Computed values

When an extra Rh atom in amorphous Ta2O5 (charge 0, mean over cells' lowest sites) is calculated with DD-PBE0 on r2SCAN geometries (remark: not checked against measurements; a learned potential made the glass), the E_sol (ref. free Rh atom) is -2.29 eV.

We ran RPBE on r2SCAN geometries on aluminum-site gallium in Ni2Al3 (P-3m1, #164) (lowest-energy inequivalent site) (remark: not checked against measurements) and found that its solution energy of Ga relative to bulk Ga and bulk Al is 0.32 eV.

We ran r2SCAN on diamond (Fd-3m) with Al_C defects at a concentration of 1.4×10²¹ cm⁻³ (site fraction 0.781%) (periodically doped with neutral impurities, r2SCAN cell parameters from before doping) (remark: not checked against measurements) and found that its theoretical bandgap shift caused solely by the dopants' lattice strain is -0.033 eV.

When interstitial H near the interface of SiO2 on Si0.5Ge0.5(001) strained to Si (1.1 Å into the amorphous SiO2 from interface 2, bonded to 1 O at charge +1, bonded to 1 Si at charge -1, Fermi level at the VBM of Si0.5Ge0.5, against H2 molecules) is calculated with HSE06 (remark: one site in one model; its rebonding leaves an atom further out short of a bond; not checked against measurements), the formation energy, charge state 0 is 1.17 eV.

When interstitial Pt in rutile MgF2 (P42/mnm) is calculated with r2SCAN with HSE06 band edges (remark: a further charge may be stable; a lower state may be missing; the carriers may be the host's own; a charge may not be stable), the q_max (stable charge states) is 4 e.

When an O atom (bonded to 2 In and 1 Ga; 2.91 Å from the defect) at interstitial H (charge +1; as a hydroxyl; nearest metals Ga at 2.5 Å, In at 2.6 Å, Ga at 2.6 Å, In at 2.7 Å and In at 2.9 Å) in a-In-Ga-O (cation ratio In:Ga = 1:2) is calculated with r2SCAN (remark: such values missed their lab check; a learned potential made the glass), the NQCC C_Q for ¹⁷O is 4.48 MHz and the quadrupolar asymmetry is 0.49.

When a free-standing (101) film of 6 cation layers cut from tetragonal (P42/nmc) ZrO2 (indexed on a 3.6 × 3.6 × 5.2 Å cell, bare, doped with 2 Lu for Zr and 1 O vacancy per 45 Å² cell, dopants in the second cation layer) is calculated with r2SCAN+rVV10 (remark: not checked against measurements), the site-averaged lutetium effective coordination number is 7.45, the average bond length d_avg at the Lu site is 2.277 angstrom, the average q_Bader(Lu) is 2.15 e, the Lu–Lu nearest-neighbour separation is 3.63 angstrom, the distance from the O vacancy to the nearest Lu atom is 4.07 angstrom and the mean Δ(bond vector) far from dopants is 0.02 angstrom.

We ran rev-vdW-DF2 on a bilayer of GaSe-type Ga2SeTe (Te-Ga-Ga-Se from the bottom) on SnSe2 in AbC CaaC stacking (site letters run upward, cations lowercase and anions uppercase, layers constrained to equal in-plane lattice constants) (remark: not checked against measurements; rough, as the gap is nearly or fully closed) and found that its change in electrostatic potential from the bottom vacuum to the top vacuum is 136.9 mV.

We ran rev-vdW-DF2 on chd adsorbed on Rh(111) precovered with 9.9 F per nm² (1.01 nm² cell, chd: 1,3-cyclohexadiene) and found that its Bader net charge Q_ads is 0.64 e, its change in work function due to adsorption is -1.36 eV and its highest-frequency harmonic mode of the adsorbate is 3100 cm⁻¹.

When an O atom (neighbours In at 2.20 Å (which has 6 O), In at 2.22 Å (6 O), In at 2.23 Å (5 O), In at 2.28 Å (5 O); 2.51 Å from the defect) at interstitial H (charge -1; as H on metal; nearest metals In at 1.9 Å, In at 1.9 Å, Ga at 3.2 Å, Ga at 3.3 Å and Ga at 3.3 Å) in amorphous phase of In-Ga-Zn-O with 3:1:1 cation stoichiometry is calculated with LAK on r2SCAN geometries (remark: such values missed their lab check; a learned potential made the glass; usually not the lowest form at this charge), the NQCC C_Q for ¹⁷O is 2.05 MHz and the quadrupolar asymmetry is 0.59.

We ran B3LYP-D4/C-PCM on the second transition state for cleavage of the W–O bond in the WO3 cluster model WO2(OH)-OWO2OH by HF2⁻ in water (2 further explicit waters, etchant at 1 mol/L, a path on which the metal first binds the new group; at this point: W-F forms and H transfer) and found that its W–O distance to the leaving group is 1.980 angstrom, its imaginary frequency magnitude is 346 cm⁻¹, its incipient W–F bond length is 2.385 angstrom and its angle between the incoming and leaving groups at the reaction center is 78 °.

When the aqueous cleavage of the Si-N bond of SiCl(OH)2-NHSiH3 (a cluster model of nitride with leftover Cl) by H2F3⁻ (extra explicit waters: 3, etchant: 1 M, mechanism: associative) is calculated with r2SCAN-D4/SMD//B3LYP-D4 (remark: this method missed its lab check), the Gibbs free energy of the product complex relative to the separated reactants at 25 °C is -49.5 kJ mol⁻¹.

When an O atom (bonded to 3 Ga; 3.98 Å from the defect) at interstitial H (charge -1; as H on metal; nearest metals Zn at 1.6 Å, Zn at 1.7 Å, Zn at 2.8 Å, Ga at 3.0 Å and Zn at 3.1 Å) in a-Ga-Zn-O (cation ratio Ga:Zn = 2:1) is calculated with LAK on r2SCAN geometries (remark: such values missed their lab check; a learned potential made the glass; usually not the lowest form at this charge), the NQCC C_Q for ¹⁷O is 4.17 MHz.

When polar o-Hf0.5Zr0.5O2 co-doped with cation-site Y (3.12%) and anion-site H (1.56%) (σ = 0, Zr16Hf15YO63H SQS (one configuration), homogeneous P reversal through Pbcm, O anions traversing the metal planes) is calculated with LDA (remark: the same calculation in r2SCAN+rVV10 missed its lab check; real films switch at far lower fields), the theoretical intrinsic coercivity from the steepest slope of the polarization-reversal path, forward is 18.0 MV/cm and the ideal coercive field from the steepest point of the switching energy profile, backward is 17.1 MV/cm.

When the reaction Ru(cymene)(tmm)* → Ru(CH2C(CH)CH2)(cymene)* + H* on Ru(0001) precovered with 3.8 NH per nm² (1.59 nm² cell, cymene: p-cymene, tmm: trimethylenemethane) is calculated with harmonic transition-state theory on RPBE//rev-vdW-DF2 (remark: may be too fast, as any rise to the separated fragments isn't counted; the reactant is unbound in this method, so this means little), the log10 of the forward rate constant in s⁻¹ at 200 °C is 13.0, the log10 of the forward rate constant in s⁻¹ at 300 °C is 13.1 and the log10 of the forward rate constant in s⁻¹ at 400 °C is 13.1.

When the silicon nitride wet-etch step in which two HF molecules cleave the Si-N bond of the model cluster Si(NHSiH3)2(NH2)-NHSiH3 in water (3 more waters included explicitly, 1 mol dm⁻³ etchant with its components already associated, proceeds associatively) is calculated with ωB97M-V/SMD//B3LYP-D4 (remark: this method missed its lab check; ωB97M-V's Si-N barriers are far below those from measured etch rates), the Gibbs energy of activation at 25 °C taken as the largest increase from the reactants or any preceding minimum is 34.4 kJ mol⁻¹ and the log₁₀(k_TST/s⁻¹) per bond (25 °C, [preassociated etchant] = 1 M) is 6.8.

When outward migration of atomic fluorine at the silicon-terminated (10-12) surface of TaSi2 (least strongly bound atom of the F adlayer (9.8 nm⁻², 10 per cell), from its lowest-energy site within 2.15 Å below the surface to its lowest-energy adsorption site, other adatoms remaining on the surface) is calculated with RPBE + harmonic transition-state theory on rescaled rev-vdW-DF2 geometries and vibrations (remark: not checked against measurements; the layer reconstructs the surface, and other reconstructions may be lower; metastable, as a structure with a displaced host atom lies over 1 eV lower; the saddle leads to a state with another adatom moved), the common logarithm of the first-order rate constant (s⁻¹) at 200 °C is 11.5, the common logarithm of the first-order rate constant (s⁻¹) at 300 °C is 11.8 and the common logarithm of the first-order rate constant (s⁻¹) at 400 °C is 11.9.

We ran HSE06 on zirconium-site yttrium next to an oxygen vacancy defect in ordered Hf0.5Zr0.5O2 (Pc, #7) (on the O sublattice with 1 Hf and 2 Zr neighbours, average bond length 2.11 Å, total magnetization 1 μB for q = +2 and 0 μB for q = +1) (remark: from an extrapolated curve; such values missed their lab check) and found that its relaxation energy in charge state +2, from the equilibrium geometry of charge state +1 is 1.04 eV and its S (q = +2, from the q = +1 geometry) is 31.

When CoSi2 (Fm-3m) (fluorite-type structure, in tension along [211], other stresses relaxed) is calculated with r2SCAN (remark: past the first instability in r2SCAN), the transverse strain along [01-1] at 10% tensile strain is -6.0 %, the transverse strain along [01-1] at 11.2% tensile strain is -6.9 %, the transverse strain along [01-1] at 11.9% tensile strain is -7.2 %, the transverse strain along [01-1] at 12.5% tensile strain is -7.5 %, the transverse strain along [01-1] at 13.8% tensile strain is -8.0 % and the transverse strain along [01-1] at 15% tensile strain is -8.3 %.

When Ru on Al's site in wurtzite AlN (P63mc) (charge +2, spin 1/2, about Cs symmetry, nucleus: N with 1 Ru at 1.89 Å and 3 Al at 1.95 to 1.97 Å, 1.89 Å from the atom with the most spin, mean of 2 alike) is calculated with DD-PBE0 on HSE06 geometries, the ¹⁴N isotropic hyperfine coupling constant is -0.37 MHz, the ¹⁴N anisotropic hyperfine constant b (A∥ = a + 2b) is 3.37 MHz, the ¹⁴N nuclear quadrupole coupling constant is 2.40 MHz and the net spin within the atom's Voronoi cell is 0.038 electrons.

When an O atom (neighbours Ga at 1.86 Å (which has 4 O), Zn at 1.89 Å (4 O), In at 2.15 Å (6 O)) in amorphous In-Ga-Zn oxide (In:Ga:Zn = 2:1:3) (defect-free, quenched sample 6) is calculated with LAK ΔSCF on r2SCAN geometries (remark: not checked against measurements; a learned potential made the glass), the ΔBE(O 1s) relative to the O mean in the defect-free film is 0.41 eV.

When a Si atom (bonded to 1 Cl at 2.07 Å, 2 Si at 2.36 to 2.43 Å and 1 Ge at 2.41 Å; bonded to the added Cl; 0.5 Å into the Si0.75Ge0.25 from the Si0.75Ge0.25/SiO2 interface at the channel's upper face) at a Si dangling bond (backed by two Si and one Ge) with added Cl (charge 0; 0.5 Å into the amorphous SiO2 from the Si0.75Ge0.25/SiO2 interface at the channel's upper face) in a stack of HfO2/SiO2 on strained Si0.75Ge0.25(001) with the in-plane lattice constant of Si is calculated with r2SCAN ΔSCF on HSE06 geometries (remark: atoms' shifts narrowly missed their lab check; one small model of the interface; the alloy is an ordered stand-in; the frozen core made Si's shifts 12% too large in test molecules), the EB(Si 2p) − ⟨EB⟩(Si 2p inside defect-free Si0.75Ge0.25) is 0.95 eV.

When parallel-stacked bilayer MgCl2 sliding from AbC AbC to AbC BcA (sites labeled bottom to top, uppercase for anions and lowercase for cations) is calculated with rev-vdW-DF2 (remark: not checked against measurements; this method probably binds layers somewhat too strongly), the interlayer binding energy in AbC AbC stacking is 12.11 meV/Å^2, the Eb for sliding from AbC AbC stacking is 9.78 meV per unit cell, the ΔEb/A for sliding out of AbC AbC stacking is 0.855 meV/Å^2 and the sliding barrier out of AbC BcA stacking is 8.79 meV per unit cell.

We ran r2SCAN on an O atom (bonded to 1 Ga and 3 Zn at 1.87 to 2.05 Å) in a-Ga-Zn-O (cation ratio Ga:Zn = 1:2) (pristine, quenched model 5) (remark: such values missed their lab check; a learned potential made the glass) and found that its NQCC C_Q for ¹⁷O is -3.12 MHz and its quadrupolar asymmetry is 0.48.

When a cluster of 3 rhenium atoms on a bare (10-10)-oriented wurtzite ZnO substrate (prior to any reaction with the substrate) is calculated with r2SCAN+rVV10 (remark: this method missed its lab check; rests on an intact structure that is metastable against reacting with the surface; the flat form may be barely stable, or a saddle), the energy of the non-flat (heaped or upright) geometry referenced to the flat-lying geometry is 0.19 eV.

We ran PBEsol on La-doped polar orthorhombic (Pca2_1) HfO2 with La on 6.25% of cation sites, compensating vacancies on 1.56% and uncompensated vacancies on 1.56% of the O sites (unstressed, a single quasi-random Hf30La2O62 supercell, uniform P reversal in which polar and spacer layers trade places) (remark: not checked against measurements; an electronic state is unsure) and found that its ferroelectric switching barrier is 74.6 meV per formula unit and its E_reversed − E_initial (dopants fixed in place) is 26.5 meV per formula unit.

We ran ωB97X-D3(BJ) on the reactant complex of the gas-phase ligand exchange Al(C2H5)2(CH3) + Al(CH3)3 → Al(C2H5)(CH3)2 + Al(C2H5)(CH3)2 (calculated as a singlet) and found that its Al-C distance (shorter bond that the reaction breaks) is 1.97 Å, its Al-C Mayer bond order (shorter bond that the reaction breaks) is 1.10, its Al-C distance (longer bond that the reaction breaks) is 2.13 Å, its Al-C Mayer bond order (longer bond that the reaction breaks) is 0.57, its aluminum–carbon distance of the shorter bond formed during the reaction is 2.12 angstrom and its bond order from Mayer analysis of the shorter Al–C bond formed on going from reactants to products is 0.62.

When a Si dangling bond (backed by three O) near the interface of SiO2 on Si(001) (3.1 Å into the amorphous SiO2 from interface 1, total charge 0, reaction: Si• + HCl → Si-Cl + H) is calculated with r2SCAN+rVV10 (remark: one path at one site in one model; not checked against measurements), the energy change from the isolated neutral dangling bond and gaseous HCl to the initial state is -0.52 eV, the ETS relative to neutral DB + HCl(g) is -0.06 eV, the final-state energy on the reaction path, measured from the unreacted neutral dangling bond and isolated HCl is -0.81 eV and the energy of the separated products relative to the separated reactants is -0.68 eV.

When interstitial Na at the (4,2) single Shockley stacking fault on the (0001) plane of carborundum (P63mc, #186) (6H polytype, Zhdanov notation read towards the Si face, charge state +1) is calculated with r2SCAN (remark: not checked against measurements), the E_seg to the most favorable site near the polar fault's center, referenced to the side where the guest is lower in energy (negative = binding) is 0.044 eV.

When an H atom (neighbours Ga at 1.59 Å (which has 3 O); nearest O at 2.50 and 2.60 Å) at an O vacancy with one H 3.5 Å away (charge 0; as H on metal; the missing O was bonded to 1 In, 1 Ga and 2 Zn; the metals nearest to the vacant site are In at 1.7 Å, In at 2.2 Å, In at 2.3 Å, Zn at 2.9 Å and Ga at 3.4 Å) in amorphous In-Ga-Zn oxide (In:Ga:Zn = 4:2:3) is calculated with LAK on r2SCAN geometries (remark: a learned potential made the glass; this form is never the stable one in HSE06), the s-orbital spin population in the atom's PAW sphere is 0.001 electrons.

We ran r2SCAN on an added Ga atom in a-TiB2 (largest interstitial voids as initial sites, relaxed, arithmetic mean over sites) (remark: this method missed its lab check; a learned potential made the glass; other atoms move most in some hops; the glass settled further at some sites; single hops understate the barrier to diffusion) and found that its lowest single-hop migration barrier is 1.55 eV.

We ran r2SCAN + Landauer transport on the Ru-doped Σ13 (320)[001] symmetric tilt GB in fcc Cu (substituted for Cu, areal solute concentration 4.34 atoms/nm²) (remark: this method missed its lab check on pure metals' clean boundaries; what a magnetic solute adds depends strongly on the functional; the functionals differ on the solute's moment; may not be converged) and found that its RA_doped − RA_clean is 0.443 fΩ m², its areal resistance is 0.560 fΩ m², its mean electron reflection probability is 39.5 % and its ballistic Landauer conductance per unit area is 0.7054 ×10¹⁵ S/m².